Simulation summary

Calculations on a nanosheet of orthorhombic WMoTe<sub>4</sub> (Pmmn) (layer count 2) with rVV10 yield an energy of cleavage of 0.5 J/m2.

With PBE+D3(BJ), we obtain for a sheet of LuLaTe6 (Amm2) (2 layers) (remark: doubtful) an energy of cleavage of 0.4 J/m2.

With rev-vdW-DF2, we obtain for a nanosheet of rhombohedral SnBiSbTe<sub>4</sub> (R3m) (layer count 2) an energy of cleavage of 0.4 J/m2.

Calculations on a sheet of Ge2SSe (Pmc21) (1 layer) with rev-vdW-DF2 yield an energy of cleavage of 0.5 J/m2.

With DFT (LDA), we obtain for a nanosheet of rhombohedral Bi<sub>3</sub>Se<sub>4</sub> (R-3m) (layer count 2) (remark: doubtful) an energy of cleavage of 0.4 J/m2.

Calculations on a nanosheet of monoclinic VTaTe<sub>4</sub> (P2/m) (layer count 2) with PBE+D3(BJ) yield an energy of cleavage of 0.6 J/m2.

With PBE+D3(BJ), we obtain for a sheet of SiSSe (P3m1) (2 layers) an energy of cleavage of 0.4 J/m2.

Calculations on a nanosheet of monoclinic Ta<sub>2</sub>PdSe<sub>6</sub> (C2/m) (layer count 2) with PBE+D3(BJ) yield an energy of cleavage of 0.6 J/m2.

Calculations on a nanosheet of orthorhombic PbSnO<sub>2</sub> (Imma) (thickness 1 layer) with DFT (LDA) yield an energy of cleavage of 0.4 J/m2.

Calculations on a nanosheet of monoclinic WMoS<sub>3</sub>Se (Cm) (thickness 1 layer) with r2SCAN+D3(BJ) yield an energy of cleavage of 0.5 J/m2.

Calculations on a sheet of BiSbTe3 (R3m) (3 layers) with r2SCAN+D3(BJ) yield an energy of cleavage of 0.3 J/m2.

With DFT (LDA), we obtain for a nanosheet of trigonal GeSSe (P3m1) (layer count 2) an energy of cleavage of 0.2 J/m2.

Calculations on a sheet of HfVSe4 (P2/m) (2 layers) with PBE+D3(BJ) yield an energy of cleavage of 0.6 J/m2.

With DFT (LDA), we obtain for a nanosheet of orthorhombic SnO (Pmn2<sub>1</sub>) (layer count 2) an energy of cleavage of 0.3 J/m2.

Calculations on a nanosheet of monoclinic Hf<sub>3</sub>ZrSe<sub>8</sub> (C2/m) (thickness 1 layer) with SevenNet-0+D3(BJ) (machine-learned potential) yield an energy of cleavage of 0.5 J/m2.

Calculations on a nanosheet of orthorhombic GeS (Pnma) (layer count 2) with rVV10 (remark: doubtful: the k-mesh, or the interpolation on it, may be too coarse) yield an energy of cleavage of 0.5 J/m2.